Crystal	Symmetry	System	Functional	Remark	Result
cleavage of free InH2(AsH3)⁺ into InH2 and AsH3 with the charge remaining on InH2	-	-	ωB97M-V//ωB97X-D3(BJ)	not checked against measurements	ΔE of dissociation at 0 K 1.03 eV
reaction Ru(EtCp)(dmpd)* → Ru(cyclo[C(CHCH3)CHCHCHCH])(dmpd)* + H* on Ru(0001) precovered with 1.3 (EtCp) per nm²	-	1.59 nm² cell, dmpd: 2,4-dimethylpentadienyl	harmonic transition-state theory on rev-vdW-DF2	this method missed its lab check on clean surfaces' barriers; any barrier to entering the layer is left out; may be too fast, as any rise to the separated fragments isn't counted	log10 γ (reaction probability per gas-phase collision with the surface, no blocking by the layer, 300 °C) 0.0
trimethylsilylated α-cristobalite SiO2(101) (2.4 OSiMe3/nm², 2.4 OH/nm²)	-	C atom (in C2H4O2; bonded to 2 O and C, and to C of the surface) of reacted acetic acid (turned into C3H7O2 (with CH3 from the slab, on Si)), surface coverage 0.61 nm⁻²	PBEsol ΔSCF on r²SCAN+rVV10 geometries	not checked against measurements; one of several forms of this termination; other products may be lower	C 1s BE shift (reference: C attached to C and 2 O in AcOH vapor) -2.13 eV
bromine replacing one aluminum atom in the outermost layer of the (110) surface of CoAl terminated by aluminum and cobalt	-	bromine relaxes away from the ideal site	BEEF-vdW on rescaled rev-vdW-DF2 geometries	the same calculation in rev-vdW-DF2 missed its lab check on pure metals	substitution energy ΔE_sub (Br source: HBr gas minus 0.5 H2, Al sink: solid Al) 1.06 eV; E_seg (vs. equivalent site 4.1 Å deep, negative when this site is preferred) -4.69 eV
the reactant complex of the gas-phase oxidative addition Ir(EtCp) + HI → IrH(EtCp)I	-	triplet	ωB97X-D3(BJ)	-	length of the I–H bond that is cleaved in the reaction 1.62 angstrom; MBO(I–H) for the bond broken during the reaction 0.93; Ir–I separation for the bond created by the reaction 2.54 angstrom; bond order (Mayer) of the Ir–I bond formed on going from reactants to products 0.73; Ir–H separation for the bond created by the reaction 3.39 angstrom; bond order (Mayer) of the Ir–H bond formed on going from reactants to products 0.03
an isolated pair of neutral Tc and Ir atoms	-	lowest electronic state found, relative to the separate atoms	scalar-relativistic Hartree-Fock	not checked against measurements; lacks spin-orbit coupling, which matters here	energy relative to the separated atoms at R = 1.1 Å 146.6 eV; energy relative to the separated atoms at R = 1.2 Å 90.00 eV; energy relative to the separated atoms at R = 1.3 Å 54.98 eV; energy relative to the separated atoms at R = 1.4 Å 33.71 eV; energy relative to the separated atoms at R = 1.5 Å 20.94 eV; energy relative to the separated atoms at R = 1.6 Å 13.41 eV
Ir(111) (clean surface)	-	surface Ir atom (bonded to H and 9 Ir; 0.1 Å above the adsorbate-free surface's top heavy atom) beside adsorbed atomic H, surface coverage 0.98 nm⁻²	r²SCAN on r²SCAN+rVV10 geometries	-	Q_Bader of Ir (ground state) -0.04 e; q_Bader(Ir) with the core hole (hole charge included) -0.22 e
the gas-phase oxidative addition Rh(CH2CHCH2)(CO)2 + HI → RhH(CH2CHCH2)I(CO)2	-	-	ωB97M-V//ωB97X-D3(BJ)	this method missed its lab check on activation energies; part of the path wasn't followed, so the barrier may be higher	298 K activation enthalpy for the singlet channel measured from the separated-reactant asymptote -0.5 kJ mol⁻¹
gas-phase negative ion formation via e⁻ + SbCl2 → SbCl + Cl⁻	-	-	CCSD(T)//ωB97X-D3(BJ)	not checked against measurements	0 K thermochemical limit for the reaction -0.38 eV
H-free amorphous silicon oxycarbide with 9 at.% C (Si42C10O64 model)	-	one CO2 molecule, closest guest–host pair C···O at 2.84 Å, in one cell's bottleneck centred 2.83 Å from the nearest atom of the glass without the guest	r²SCAN+rVV10	not checked against measurements; the glass is a bond-switching model; for the intact gas, which may also react with the glass; one of the path's saddles is unconfirmed, so the barrier may be too low	permeation barrier (highest point on the lowest-barrier path through the glass, relative to the free gas) -0.29 eV; diffusion energy barrier ΔE_diff (top of the easiest pathway through the glass, with the lowest-energy site as zero) 0.15 eV; change in the permeation barrier due to zero-point motion 0.02 eV
a-In-Ga-O (cation ratio In:Ga = 3:1)	-	In atom (bonded to 6 O; 2.62 Å from the defect) at interstitial H (charge -1; as a hydroxyl; nearest metals In at 2.6 Å, In at 2.6 Å, In at 2.6 Å, In at 2.8 Å and In at 3.1 Å)	LAK on r²SCAN geometries	such values missed their lab check, which had only other elements; a learned potential made the glass; it may ionize in a larger cell; metals trap two of the electrons, and in HSE06 such forms are almost never as stable as charge +1; includes a lasting rearrangement of the glass	¹¹⁵In NMR quadrupolar coupling parameter C_Q -146 MHz
gas-phase dissociation GeH3(NEt2) → GeH2(NEt2) + H	-	-	r²SCAN-D4//ωB97X-D3(BJ)	not checked against measurements	ΔE_diss(0 K) 3.17 eV
InGaZnO4 (indium gallium zinc oxide)	P2/m, No. 10	Sn_In-V_Zn complex, Ga and Zn ordered in rows, charge 0, spin 1/2, on the In site with 6 O at a mean 2.19 Å, about C1 symmetry, nucleus: Zn with 4 O at 1.97 to 1.99 Å, 1.99 Å from the atom with the most spin	r²SCAN on HSE06 geometries	this charge is never the stable one	CQ(⁶⁷Zn) 10.5 MHz; Voronoi spin population of the atom 0.006 electrons
polar orthorhombic (Pca21) HfO2	-	(111) film at -2% biaxial strain, uniform polarization reversal through the tetragonal structure	DFT-r2SCAN	the same calculation in r2SCAN+rVV10 missed its lab check; real films switch at far lower fields	theoretical intrinsic coercivity from the steepest slope of the polarization-reversal path, forward 13.5 MV/cm; intrinsic coercive field for backward switching, from the steepest slope of the energy path 13.7 MV/cm
a regular Si-Si bond with added F near the interface of Si4O5N2 on Si(001)	-	1.0 Å into the Si from interface 1	DFT-HSE06	one site in one model; the defect moves or rebonds away from this site; this method missed its lab check	E(+1/0) − EV, with EV of Si 1.05 eV; E(0/-1) − EV, with EV of Si 1.06 eV
aqueous-phase hydrolytic cleavage of the Ge–F bond of Ge(OH)3-F with H3O⁺ as the acid	-	3 added explicit waters, c(etchant) = 1 mol/L, associative path instead of the lowest path located	r²SCAN-D4/SMD//B3LYP-D4	this method missed its lab check; probably too high, as the hydronium must stay beside the bond	Gibbs free energy of activation ΔG‡ at 25 °C for the greatest climb from the reactants or any previously reached minimum 60.1 kJ mol⁻¹
aqueous Si(OSiH3)2(NH2)-OSiH3 + HF + H3O⁺ reaction (Si–O cleavage, silicon oxynitride cluster model)	-	3 extra explicit H2O, [preassociated etchant] = 1 M, associative mechanism	ωB97M-V/SMD//B3LYP-D4	this method missed its lab check	ΔG of the reactant complex vs. separated reactants (25 °C) -6.9 kJ mol⁻¹; ΔG_TS1 vs. isolated reactants (Si–F bond making plus 2 H transfers, T = 25 °C) 1.2 kJ mol⁻¹; ΔG of the first intermediate (adduct) vs. separated reactants at 25 °C -42.5 kJ mol⁻¹; Gibbs free energy of TS2 (Si–O bond formation) relative to the separated reactants at 25 °C -3.7 kJ mol⁻¹; ΔG(separated reactants → adduct Int2) at 25 °C -15.9 kJ mol⁻¹; Int3 adduct free energy vs. free reactants (25 °C) -25.8 kJ mol⁻¹
4H phase of SmAlO3	-	fully relaxed, space group P31c	r²SCAN+rVV10	not checked against measurements; the 4H hexagonal cell's phonons weren't tested	smallest lattice constant 5.309 angstrom; middle value of the three lattice constants 5.309 angstrom; longest cell parameter 8.807 angstrom; volume per f.u. 53.74 Å³; maximum atomic displacement from ideal positions 0.36 angstrom
hydroxyl-terminated MgO(111) slab (13.1 bridging OH/nm²) that has adsorbed 4.4 HF/nm²	-	0.92 nm² surface cell	r²SCAN+rVV10	a rebuilt layer, which a real surface needn't reach	mean net atomic charge (Bader) of added F with 3 Mg neighbors -0.92 e; mean length of the F-Mg bonds formed by added F with Mg coordination number 3 2.011 angstrom
fluorinated anatase TiO2(101), with 5.2 terminal F and 5.2 bridging F per nm²	-	band of the Ti-F stretch of F bonded to Ti (one mode per cell), cell area 1.2 nm²	rev-vdW-DF2	not checked against measurements	infrared intensity I⊥ (per cell, field perpendicular to the surface plane) 390 km/mol
an adlayer of atomic N on Si-terminated NiSi2(111)	-	1.15 nm² cell	RPBE//rev-vdW-DF2	not checked against measurements; the surface itself rearranges; lies above a mixture of thinner and denser layers in rev-vdW-DF2; may be far too high, as forms that rebuild the surface were set aside	average formation energy per adsorbate at a coverage of 3.5 nm⁻², relative to gas-phase N2 0.51 eV; average formation energy per adsorbate at a coverage of 7.8 nm⁻², relative to gas-phase N2 0.24 eV
dication [Al(H2NSO3)(H2O)5]²⁺ in water	-	octahedral, singlet, ligand bound by 1 sulfuryl O; ligand, in any protonation state: sulfamate	ωB97M-V/SMD//B3LYP-D4 with no outer waters	-	IAO partial charge of Al 1.53 e; total IAO charge on coordinated H2NSO3 -0.57 e; average IAO charge per water ligand 0.21 e; intrinsic atomic orbital (IAO) charge of the most positive hydrogen 0.461 e
amorphous HfSiO4	-	reaction Si-O + H2O → Si-OH + H-O of one molecule with one Si-O bond, at one 1.59 Å bond picked for a low transition state, with the attacked Si bonded to 4 O, and the leaving O to 1 Si and 1 Hf at an angle of 117° to the bond	r²SCAN on r²SCAN+rVV10 geometries	barely checked against measurements; a learned potential made the glass; other bonds change too; probably about 0.2 eV too low, to judge by coupled cluster on molecules; the search is unsure in glasses with a metal; includes the molecule's move from another atom, where it may react more easily; the attacked bond doesn't fully break	transition-state energy above the molecule's lowest state beside the bond 1.36 eV
gaseous Re(OMe)	-	name: methoxorhenium	B2GP-PLYP-D3(BJ)//ωB97X-D3(BJ)	not checked against measurements	vertical ionization potential 7.33 eV; first adiabatic ionization energy 7.26 eV; EA_vert 0.57 eV; adiabatic electron affinity 0.84 eV; first VDE of the corresponding monoanion 1.07 eV
amorphous InGaZnO_x (In/Ga/Zn molar ratio 2/3/1)	-	Ga atom (bonded to 5 O at 1.84 to 2.08 Å), defect-free, melt-quenched sample 2	LAK on r²SCAN geometries	such values missed their lab check; a learned potential made the glass	quadrupole interaction constant C_Q of the ⁷¹Ga nucleus -16.1 MHz
gas-phase dissociative electron attachment e⁻ + GeCl3(NEtMe) → GeCl3 + NEtMe⁻	-	-	PBE0-D3(BJ)//ωB97X-D3(BJ)	not checked against measurements	0 K thermochemical limit for the reaction 2.40 eV
isolated system of one neutral gallium atom and one neutral antimony atom	-	lowest-energy spin-unrestricted solution found	scalar-relativistic r²SCAN	-	number of excess majority-spin electrons at a distance of 0.3 Å 0.00; number of excess majority-spin electrons at a distance of 0.35 Å 2; number of excess majority-spin electrons at a distance of 0.45 Å 2; number of excess majority-spin electrons at a distance of 0.5 Å 2; number of excess majority-spin electrons at a distance of 0.6 Å 0.00; number of excess majority-spin electrons at a distance of 0.7 Å 2
CCCHCC(ads) → CHCC(ads) + C2(ads) on mixed-terminated (Al/Rh) RhAl(110)	-	-	r²SCAN+rVV10//rev-vdW-DF2	not checked against measurements	reaction energy E_rxn, non-interacting separate adsorbates 0.61 eV
nickel incorporated at one Si lattice site 4.1 Å beneath the NbSi2(10-12) surface (Si-terminated)	-	-	BEEF-vdW on rescaled rev-vdW-DF2 geometries	the same calculation in rev-vdW-DF2 missed its lab check on pure metals	substitutional formation energy referenced to ferromagnetic solid Ni and to solid Si 1.30 eV
Si0.5Ge0.5(100)-2×1 capped with one Cl per dimer atom	-	etch step (*Si)2(*SiCl)GeCl + Cl2(g) → (*Si)2GeCl2 + *SiCl2 (Cl2 breaking the Ge-Si dimer bond), initial Ge site coordination: 1 Cl at 2.16 Å + 3 Si at 2.40/2.41/2.46 Å, A_cell = 1.22 nm²	RPBE//r²SCAN+rVV10	r2SCAN+rVV10 missed its lab check on barriers; a lower path may exist; one random arrangement of the alloy	activation energy Ea, referenced to the adsorbed state 1.81 eV; ETS − E_separated reactants 1.92 eV; Eb,rev 1.94 eV; overall barrier (largest rise from any state to a later one) 1.92 eV
CH3O-covered Si-terminated CoSi2(111)	-	surface cell area 1.12 nm²	rev-vdW-DF2	the surface itself rearranges; may be far too high, as forms that rebuild the surface were set aside	work function at a coverage of 11.7 per nm² 2.77 eV; average Bader charge per adsorbate at a coverage of 11.7 nm⁻² -0.80 e; work function at a coverage of 12.6 per nm² 2.73 eV; average Bader charge per adsorbate at a coverage of 12.6 nm⁻² -0.79 e
gas-phase negative ion formation via e⁻ + IrFCl → IrCl + F⁻	-	-	CCSD(T)//ωB97X-D3(BJ)	not checked against measurements	0 K thermochemical limit for the reaction 1.34 eV